{"compound": "orthorhombic hafnia", "space_group": "#29", "system": "complex formed by an Y-for-Hf substitution and a Ta-for-Hf substitution (Y(Hf)–Ta(Hf)), charge -1, spin 1/2, about C1 symmetry, nucleus: Hf with 7 O at 2.04 to 2.23 Å, 3.45 Å from the atom with the most spin", "method": "r2SCAN on HSE06 geometries", "remark": "the electron may be partly the host's own", "net spin on the atom (in its Voronoi cell) [electrons]": 0.008}
{"compound": "HZO", "space_group": "#7", "system": "complex formed by a Ti-for-Hf substitution and a C-for-O substitution (Ti(Hf)–C(O)), polar orthorhombic phase, Hf and Zr in alternate (001) planes, charge -1, spin 1/2, on the O site with 2 Hf and 1 Zr at a mean 2.11 Å, about C1 symmetry, nucleus: Zr with 6 O at 2.03 to 2.32 Å and 1 C at 2.27 Å, 2.27 Å from the atom with the most spin", "method": "DD-PBE0 on HSE06 geometries", "remark": "this charge is never the stable one", "net spin on the atom (in its Voronoi cell) [electrons]": 0.013}
{"compound": "A-type lanthana", "system": "complex formed by a Si-for-La substitution and a Ge-for-La substitution (Si(La)–Ge(La)), charge -1, spin 1/2, about C1 symmetry, nucleus: La with 7 O at 2.39 to 2.88 Å, 3.48 Å from the atom with the most spin", "method": "HSE", "remark": "this charge is never the stable one", "net spin on the atom (in its Voronoi cell) [electrons]": 0.079, "net s spin on the atom (in its PAW sphere) [electrons]": 0.002, "net p spin on the atom (in its PAW sphere) [electrons]": 0.006, "net d spin on the atom (in its PAW sphere) [electrons]": 0.025, "net f spin on the atom (in its PAW sphere) [electrons]": 0.007}
{"compound": "4H-silicon carbide", "system": "Au-for-Si substitution (Au(Si)), 4H polytype, charge +1, spin 1, on the hexagonal site of Si, about Cs symmetry, nucleus: Si with 4 C at 1.86 to 1.88 Å, 1.86 Å from the atom with the most spin, mean of 2 alike", "method": "DD-PBE0 on HSE06 geometries", "remark": "the ground state is unsure", "net spin on the atom (in its Voronoi cell) [electrons]": 0.010}
{"compound": "zinc-blende gallium phosphide", "system": "complex formed by a S-for-P substitution and a N-for-P substitution (S(P)–N(P)), charge 0, spin 1/2, about Cs symmetry, nucleus: Ga with 1 N at 2.03 Å and 3 P at 2.37 to 2.40 Å, 3.33 Å from the atom with the most spin", "method": "PBEsol on HSE06 geometries", "remark": "this charge is never the stable one", "net spin on the atom (in its Voronoi cell) [electrons]": 0.045}
{"compound": "cubic Y2O3", "space_group": "Ia-3", "system": "Si on Y's site, charge +2, spin 1/2, on the Y site with 6 O at a mean 2.28 Å, about C1 symmetry, nucleus: Y with 6 O at 2.21 to 2.53 Å, 2.34 Å from the atom with the most spin", "method": "r2SCAN on HSE06 geometries", "net spin on the atom (in its Voronoi cell) [electrons]": -0.007}
{"compound": "hexagonal gallium nitride", "system": "complex formed by a Zn-for-Ga substitution and a Sc-for-Ga substitution (Zn(Ga)–Sc(Ga)), charge 0, spin 1/2, about Cs symmetry, nucleus: Ga with 4 N at 1.94 to 1.95 Å, 4.43 Å from the atom with the most spin, mean of 2 alike", "method": "DD-PBE0 on HSE06 geometries", "net spin on the atom (in its Voronoi cell) [electrons]": 0.000}
{"compound": "zinc-blende indium phosphide", "system": "complex formed by a vacancy on the In sublattice and a Si-for-In substitution (V(In)–Si(In)), charge -1, spin 1/2, about C1 symmetry, nucleus: In with 4 P at 2.54 to 2.61 Å, 2.55 Å from the atom with the most spin", "method": "r2SCAN on HSE06 geometries", "net spin on the atom (in its Voronoi cell) [electrons]": 0.002}